With r²SCAN+rVV10, we obtain for PCl3 adsorbed on hydroxylated monoclinic ZrO2(-111) with 4.5 × 10¹⁴ bridging OH per cm² (adsorbed as the whole molecule, 0.75 per square nanometre) (remark: at best metastable, as a reacted form is lower in r2SCAN+rVV10) a shortest P-Zr bond length between adsorbate and surface of 3.12 angstrom, a shortest Cl-Zr bond length between adsorbate and surface of 2.96 angstrom, a closest H···Cl hydrogen-bonding contact, surface O-H as donor of 2.48 angstrom and a largest Δr(P–Cl) upon adsorption of 0.029 angstrom.